Calculated properties

Within r2SCAN+rVV10 on rev-vdW-DF2 geometries, an ordered monolayer of the phosphonic acid C11H26NO3P (R-PO(OH)2 → RPO3H* + ½ H2, R = 11-aminoundecyl) on clean rhodium (111) surface (coverage 4.02 molecules nm⁻², 1 per surface cell) (remark: not checked against measurements) is found to have a monolayer formation energy per molecule from the uncoated substrate and the vapor (negative values favorable) of -2.78 eV and a bare-substrate work function of 5.25 eV. C on O's site next to Ti on Hf's site in monoclinic HfO2 in P21/c (charge +1, spin 1/2, on the O site with 3 Hf at a mean 2.08 Å, about C1 symmetry, nucleus: Hf with 6 O at 2.03 to 2.24 Å and 1 C at 2.68 Å, 2.68 Å from the atom with the most spin) was studied in r2SCAN on HSE06 geometries (remark: hardly checked against measurements for such a metal; this charge is never the stable one; the isotropic part lacks core polarization), where its ¹⁷⁷Hf Fermi contact hyperfine interaction equals 8.19 MHz and its axial part (A∥ − A_iso)/2 of the ¹⁷⁷Hf hyperfine tensor equals 1.41 MHz. Within DFT (r2SCAN), a B interstitial defect (B(i)) in hafnium carbide in No. 225 (most favorable position, B surrounded by 3 C and 1 Hf atoms) is found to have a q_Bader(B) of 0.93 e and a B Bader volume of 4.2 Å3. Within r2SCAN with semicore states, a Ga atom (bonded to 5 O at 1.84 to 2.18 Å) in amorphous In-Ga-Zn-O (In:Ga:Zn = 1:4:1) (quenched sample no. 3, free of defects) (remark: such values missed their lab check; a learned potential made the glass) is found to have a ⁷¹Ga C_Q of 17.7 MHz. Within RPBE + transition-state theory with a kT/h prefactor, a regular Al-O bond near the interface of Al2O3 on 4H-SiC(0001) (1.3 Å into the amorphous Al2O3 from interface 1, the Si face, (0001), of 4H-SiC against Al2O3, total charge 0, reaction: Al-O + H2O → Al-OH + H-O) (remark: one path at one site in one model; an end point may not be fully relaxed; r2SCAN's zero-point terms may not suit the hybrids; not checked against measurements) is found to have a log10(kf/s⁻¹) with zero-point energy correction at 125 °C of -1.7, a log10(kf/s⁻¹) with zero-point energy correction at 400 °C of 4.5, a log10 k_−1 (k_−1 in s⁻¹, reverse step, ZPE-corrected) at 125 °C of 8.5 and a log10 k_−1 (k_−1 in s⁻¹, reverse step, ZPE-corrected) at 400 °C of 10.5. Within rev-vdW-DF2, an ordered monolayer of the alcohol C4H10O (R-OH → RO* + ½ H2, R = butyl) on clean aluminum (111) surface (coverage 3.63 molecules nm⁻², 1 per surface cell) (remark: not checked against measurements; a thicker slab binds a little more weakly) is found to have a monolayer formation energy per molecule from the uncoated substrate and the vapor (negative values favorable) of -1.42 eV and an area-normalised energy of reaction between the uncoated substrate and the vapour (negative when exothermic) of -5.1 eV/nm². Within DFT (r2SCAN), an O atom (bonded to 2 In and 1 Zn; 3.06 Å from the defect) at interstitial H (charge -1; as H on metal; nearest metals Zn at 1.8 Å, In at 1.9 Å, In at 2.9 Å, In at 3.3 Å and In at 3.4 Å) in amorphous In-Ga-Zn-O (In:Ga:Zn = 10:1:1) (remark: such values missed their lab check; a learned potential made the glass; the structure isn't a minimum in HSE06; usually not the lowest form at this charge) is found to have a ¹⁷O C_Q of 2.26 MHz and an electric field gradient asymmetry parameter of 0.60. Within r2SCAN+rVV10, the reaction Si-O + H2 → Si-H + H-O of one molecule with one Si-O bond in BSG (Si30B8O72, B:Si = 4:15) (at one 1.63 Å bond picked for a low transition state and for a low product, with the attacked Si bonded to 4 O, and the leaving O to 1 B and 1 Si at an angle of 137° to the bond) (remark: the glass is a bond-switching model) is found to have a ΔZPE of the pre-reaction complex (vs. free molecule + bare glass) of 0.11 eV, a zero-point correction to ETS, with the free gas and the empty glass as reference of 0.11 eV and a zero-point vibrational energy correction to the reaction energy (isolated molecule and bare glass as reactants) of 0.28 eV. Within r2SCAN on HSE06 geometries, Fe on Ga's site next to Sn on Ga's site in wurtzite GaN in P63mc (charge +1, spin 5/2, about Cs symmetry, nucleus: Ga with 4 N at 1.94 to 1.95 Å, 3.19 Å from the atom with the most spin, mean of 2 alike) (remark: the isotropic part lacks core polarization; in a test radical the isotropic part was over 25% off the all-electron value) is found to have an isotropic hyperfine parameter a(⁶⁹Ga) of 6.80 MHz and a ⁶⁹Ga anisotropic hyperfine parameter b (A∥ = a + 2b) of 1.03 MHz. Within hybrid DFT (HSE06), a missing Zr atom (v(Zr)) in zirconium silicate in No. 141 (overall spin moment 0 μB when the defect charge is -2, 1 μB when it is -3) (remark: a lower electronic state was found; one charge is never the lowest (negative U); the carrier changes its orbital on the way; one vibration describes it poorly; such barriers missed their lab check, and real ones can be far lower) is found to have an electron capture barrier from Marcus theory (initial charge state -2) of 0.02 eV, a ΔEb for hole capture, q = -3 (classical, from potential energy curves along the configuration coordinate) of 0.10 eV and a Marcus barrier height for hole trapping at the defect with charge -3 of 0.12 eV. Within LAK on r2SCAN geometries, an O atom (bonded to 2 Ga and 1 Zn at 1.87 to 1.97 Å) in amorphous gallium zinc oxide with an atomic Ga:Zn ratio of 1:1 (quenched sample no. 5, free of defects) (remark: such values missed their lab check; a learned potential made the glass) is found to have a ¹⁷O C_Q of 4.91 MHz. An O atom (neighbours Zn at 1.90 Å (which has 3 O), Zn at 1.90 Å (4 O), In at 2.06 Å (6 O); 3.2 Å from the defect) at an O vacancy with one H 3.2 Å away (charge -1; as H on metal; the missing O was bonded to 1 In, 1 Ga and 1 Zn; the metals nearest to the vacant site are In at 1.7 Å, In at 2.0 Å, In at 2.3 Å, Zn at 2.3 Å and Zn at 3.7 Å) in amorphous In-Ga-Zn-O (In:Ga:Zn = 5:1:6) was studied in LAK on r2SCAN geometries (remark: such values missed their lab check; a learned potential made the glass; the structure isn't a minimum in HSE06; metals trap two of the electrons, and in HSE06 such forms are almost never as stable as charge +1), where its ¹⁷O C_Q equals 4.12 MHz and its electric field gradient asymmetry parameter equals 0.57. an O vacancy near the interface of SiO2 on Si3N4 (model 2) (2-coordinated site (all Si) in amorphous SiO2, 3.2 Å away from interface 1) was studied in HISS (remark: one site in one model; the same calculation in HSE06 missed its lab check), where its U_eff (q = +1) equals -1.51 eV and its U_eff (q = 0) equals 4.83 eV. Within HSE06 ΔSCF on r2SCAN+rVV10 geometries, a surface Si atom (bonded to N and Si, and to 2 O of the adsorbate; 0.9 Å below the adsorbate-free surface's top heavy atom) beside reacted RuO4 (split into ORu (on Si) and 3 × O (on Si)) on Si(100)-(2×1), with one NH2 and one H on each dimer, and every NH2 on the same side of the row (coverage 0.85 per nm²) (remark: its lab check passed, but had no case like this; other products may be lower) is found to have a Si 2p3/2 binding energy (referenced to the vacuum level of the adsorbate-free surface, calibrated to one measured line) of 105.50 eV and a ΔEB(Si 2p3/2) relative to the substrate line of 2.15 eV. Within rev-vdW-DF2, Rh(CH2CHCH2) on the Al/Rh-terminated (110) surface of RhAl at an initial Cl coverage of 3.0 atoms nm⁻² (in-plane cell area 1.01 nm²) (remark: the layer rearranges into a higher form than its reference, and a lower one may exist) is found to have a smallest bond length between Rh of the adsorbate and Al of the surface of 2.43 Å, a shortest bond from adsorbate Rh to surface Rh of 2.79 Å, a max. Rh-C bond length (adsorbate) of 2.27 Å, a max. C-H bond length (adsorbate) of 1.10 Å and a longest intra-adsorbate C-C bond length of 1.42 Å. Within r2SCAN ΔSCF on HSE06 geometries, a Hf atom (bonded to 6 O at 1.99 to 2.23 Å; 5.5 Å from the defect's centre; 1.0 Å into the amorphous HfO2 from the interface) at a Ga vacancy with added 2 H (charge -1; 4.0 Å into the amorphous InGaZnO4 from the interface) in a stack of HfO2 on InGaZnO4 (both amorphous) (remark: atoms' shifts narrowly missed their lab check; one small model of the interface; includes a wider rearrangement of the stack; the passivant doesn't stay bonded at the defect; the frozen core made Hf's shifts 21% too large in test molecules) is found to have a Hf 4f core-level shift with respect to the mean binding energy in the interior of a-HfO2 without the defect of -0.32 eV. Within HSE06 (partly with r2SCAN force constants) + T-matrix and Boltzmann transport, Co replacing Si (Co(Si)) in zinc blende Ge0.5Si0.5 in No. 216 (ordered approximant, 1×10²⁶ neutral defects/m³, unpaired electrons per defect: 1) (remark: the same calculation in r2SCAN missed its lab check; leaves out scattering by the defect's spin or reorientation; rough, as its electronic state depends on the k-points; the real, disordered material conducts heat much less well) is found to have a κ_lat at 300 K with the defects modeled as pure mass disorder of 108 W/mK and a lattice thermal conductivity κL at 300 K including only the force-constant perturbation of the defect of 33.1 W/mK. a single S adatom on bare NiAl(110) was studied in rev-vdW-DF2 (remark: not checked against measurements), where its adatom adsorption energy E_ads (gas-phase atom as zero, negative if bound) equals -4.924 eV. Within DFT (r2SCAN), O-vacancy defect near the interface of an amorphous Al2O3 film on amorphous SiO2 (5.2 Å into the a-Al2O3 from interface 1) (remark: one site in one model; shallow levels aren't counted; a nearby site is lower; a lower state of another sort isn't counted; includes a wider rearrangement of the stack; a lower structure may be missing) is found to have a stable charge state at the VBM of amorphous Al2O3 of 2 e and a q at EF = E_CBM of amorphous Al2O3 of -2 e. Within r2SCAN+rVV10//rev-vdW-DF2, H2O adsorbed on Mo(110) with a precoverage of 4.5 N(CH3)2 nm⁻² (in-plane cell area 1.12 nm²) (remark: the same calculation in rev-vdW-DF2 missed its lab check on clean surfaces) is found to have an adsorbate binding energy (negative = attractive) of -0.34 eV. Within rev-vdW-DF2, the reaction Ru(C2H5)Cp(CO)2* → Ru(C2H5)Cp(CO)* + CO* on Ru(0001) precovered with 7.5 NH per nm² (in-plane cell area 1.59 nm²) (remark: the layer has a lower arrangement that the search missed) is found to have a ruthenium-carbon distance in the activated complex (bond being broken) of 2.48 Å, an absolute value of the transition-state imaginary frequency, frozen slab of 99 cm-1, a Bader charge on the adsorbate in the transition state (net) of -1.09 e and a ZPE correction to Ea,fwd of -0.05 eV. Within transition-state theory on CCSD(T)//PBE0-D3(BJ), the gas-phase reaction Mg(OMe)2 + NH3 → Mg(NH2)(OMe) + MeOH (remark: not checked against measurements; the saddle lies below the separated products; the reactants first form a complex; the barrier from the reactants' complex may be much higher) is found to have a log10 of the pseudo-first-order rate constant in s⁻¹ at 100 Pa of co-reactant and 200 °C of 1.8, a log10 of the pseudo-first-order rate constant in s⁻¹ at 100 Pa of co-reactant and 300 °C of 3.0 and a log10 of the pseudo-first-order rate constant in s⁻¹ at 100 Pa of co-reactant and 400 °C of 3.8. Within HISS, an O vacancy near the o-HfO2(100)/a-Al2O3 interface (orthorhombic HfO2, 4.6 Å from interface 2, Hf CN = 3) (remark: one site in one model; shallow levels aren't counted) is found to have a lowest-energy charge state with the Fermi level at the valence-band maximum of orthorhombic HfO2 of 2 e and a stable charge state (EF at CBM of orthorhombic HfO2) of -2 e. A N interstitial defect (N(i)) in tungsten carbide in No. 187 (most stable site: N substituting for C with the C atom pushed out, N with 1 C neighbours, C atoms relaxed off their lattice sites) was studied in DFT (r2SCAN), where its N vibrational energy ħω (lowest of three modes, frozen host lattice) equals 88 meV, its N vibrational energy ħω (middle of three modes, frozen host lattice) equals 88 meV and its ħω_max of the three N modes (fixed host) equals 155 meV.